Simulation summary

| compound | space group | theory | result |
|---|---|---|---|
| C₁₀H₈Br₂CdN₂ | C2/c, #15 | r2SCAN+rVV10 | bandgap pressure coefficient αP -53.4 meV/GPa; theoretical V(dE_g/dV) 0.75 eV; theoretical V(∂Eg^dir/∂V) 0.94 eV; modulus of hydrostatic compression 14.1 GPa |
| La2NiIr | P21/m | DFT-r2SCAN | nickel electric field gradient (Vzz) 4.00 ×10²¹ V/m²; EFG asymmetry parameter η at the Ni site 0.06; abs(CQ) for Ni 15.7 MHz; max. NQR freq. (Ni) 7.83 MHz |
| Cl2 Cu2 O5 Te2 | P4̄, #81 | DFT-r2SCAN | valence-band separation Ev1 − Ev2 within the VBM spin channel 0.00 eV |
| K3Y2UTe6 | C2/m | r2SCAN+rVV10 | magnetic moment per atom 0.25 Bohr magnetons per atom |
| Bi2GaAlO6 | P21/c | DFT-r2SCAN | abs(CQ) for Ga 0.846 MHz; max. NQR freq. (Ga) 0.472 MHz; aluminum electric field gradient (Vzz) 0.062 ×10²¹ V/m²; EFG asymmetry parameter η at the Al site 0.85; abs(CQ) for Al 0.219 MHz; max. NQR freq. (Al) 0.059 MHz |
| Ge3 Sc8 Si1 Te4 | R3̄m, #166 | DFT-r2SCAN | reflectance at 450 nm 40 %; reflectance at 550 nm 39 %; reflectance at 633 nm 44 %; reflectance at 650 nm 45 % |
| Si4 Y3 Zn2 | C2/m, #12 | DFT-r2SCAN | real part ε1 of the complex permittivity for 633 nm light 2.8; imaginary permittivity ε″ at 633 nm 25 |
| Ag2 Ba2 Mg1 | C2/m, #12 | DFT-r2SCAN | absorptive part of the interband relative permittivity at 0.5 eV 64; absorptive part of the interband relative permittivity at 0.75 eV 45; absorptive part of the interband relative permittivity at 1 eV 35; absorptive part of the interband relative permittivity at 1.25 eV 24; absorptive part of the interband relative permittivity at 1.5 eV 18; absorptive part of the interband relative permittivity at 2 eV 9.1 |
| As2 Ca1 Pd4 | Cmmm, #65 | DFT-r2SCAN | calcium 3d density of states at the Fermi energy per eV per calcium atom 0.26; palladium 4d density of states at the Fermi energy per eV per palladium atom 0.31; arsenic 4s density of states at the Fermi energy per eV per arsenic atom 0.029; arsenic 4p density of states at the Fermi energy per eV per arsenic atom 0.40 |
| F2 O2 Se2 | C2, #5 | r2SCAN+rVV10 | electron effective mass m* (in-plane) 1.3 m_0; density-of-states mass of conduction electrons 2.7 m_0; 300 K effective density of conduction-band states NC 1.1e+20 per cm³; ΔE to next CB 1.49 eV; effective hole mass 0.96 m_0; in-plane effective mass of holes 0.70 m_0 |
| Ga2 Sc1 Zn2 Zr1 | P3̄m1, #164 | DFT-r2SCAN | mean net atomic charge of Sc from Bader analysis 1.47 e; mean net atomic charge of Zr from Bader analysis 1.30 e; mean net atomic charge of Zn from Bader analysis -0.52 e; mean net atomic charge of Ga from Bader analysis -0.87 e |
| Cu1 Mo1 Zr2 | Fm3̄m, #225 | DFT-r2SCAN | Zr 4d PDOS per atom integrated over occupied states 3.1; EF-referenced center of mass of the occupied Zr 4d partial DOS -2.00 eV; Mo 4d PDOS per atom integrated over occupied states 5.6; EF-referenced center of mass of the occupied Mo 4d partial DOS -1.54 eV; Cu 3d PDOS per atom integrated over occupied states 9.6; EF-referenced center of mass of the occupied Cu 3d partial DOS -3.44 eV |
| Na-ordered P2-NaCo₂O₄ | Pmmn, #59 | r2SCAN+U | Co 3d PDOS per atom integrated over occupied states 7.0; centre of gravity of the occupied Co 3d states with respect to the top of the valence band -2.84 eV; O 2p PDOS per atom integrated over occupied states 4.9; centre of gravity of the occupied O 2p states with respect to the top of the valence band -3.22 eV |
| Ba1 Nb2 O4 | Pbcm, #57 | DFT-r2SCAN | barium electric field gradient (Vzz) -34.5 ×10²¹ V/m²; EFG asymmetry parameter η at the Ba site 0.30; abs(CQ) for Ba 197 MHz; max. NQR freq. (Ba) 99.8 MHz |
| Mg1 Ru3 Sc4 | P4/mmm, #123 | DFT-r2SCAN | mean net atomic charge of Sc from Bader analysis 1.42 e; mean net atomic charge of Mg from Bader analysis -0.04 e; mean net atomic charge of Ru from Bader analysis -1.88 e |
| Hf3 In1 Pd4 | P4/mmm, #123 | DFT-r2SCAN | hafnium 5d density of states at the Fermi energy per eV per hafnium atom 1.10; palladium 4d density of states at the Fermi energy per eV per palladium atom 0.28; indium 5s density of states at the Fermi energy per eV per indium atom 0.037; indium 5p density of states at the Fermi energy per eV per indium atom 0.37 |
| O13 Pb7 Te1 | R3m, #160 | r2SCAN shifted to the HSE06 gap | refractive index perpendicular to the c axis at 589 nm 2.46; RI at 589 nm (along c) 2.43 |
| C6H4Cl2CuN2S | P21/m | r2SCAN+rVV10 | mean net atomic charge of Cu from Bader analysis 1.08 e; mean net atomic charge of C from Bader analysis 0.16 e; mean net atomic charge of N from Bader analysis -1.36 e; mean net atomic charge of H from Bader analysis 0.10 e; mean net atomic charge of S from Bader analysis 1.51 e; mean net atomic charge of Cl from Bader analysis -0.62 e |
| Nb2Ru5SnB2 | P4/mbm | DFT-r2SCAN | unscreened intraband plasma energy 3.11 eV; smallest eigenvalue of the unscreened plasma frequency tensor 1.42 eV; lowest bulk plasmon energy 23.67 eV; opaque-surface solar absorptance α_sol 46 %; fraction of daylight transmitted by a 10-nm-thick film 14 %; width of the hyperbolic region 0.00 eV |
| Br6 Ga1 Tl1 U1 | P3̄1c, #163 | r2SCAN+U | U 6d PDOS per atom integrated over occupied states 2.2; U 5f PDOS per atom integrated over occupied states 2.8; centre of gravity of the occupied U 5f states with respect to the top of the valence band -1.27 eV; Br 4p PDOS per atom integrated over occupied states 5.3; centre of gravity of the occupied Br 4p states with respect to the top of the valence band -2.46 eV |
| YCuTe2 | P2/m | r2SCAN+rVV10 | theoretical minimum vertical band gap in the presence of SOC 0.57 eV |
| Cu4 Sr1 Zn4 | I4/m, #87 | DFT-r2SCAN | density of states at the Fermi level 0.35 per eV per atom |
| Au4 Ba7 Pd1 | Cm, #8 | DFT-r2SCAN | DOS at EF with SOC 0.65 per eV per atom |
| C₄H₅EuN₂O₇S | P2₁/c, #14 | r2SCAN+rVV10 | sulfur electric field gradient (Vzz) 2.02 ×10²¹ V/m²; EFG asymmetry parameter η at the S site 0.90; abs(CQ) for S 3.38 MHz; max. NQR freq. (S) 1.91 MHz |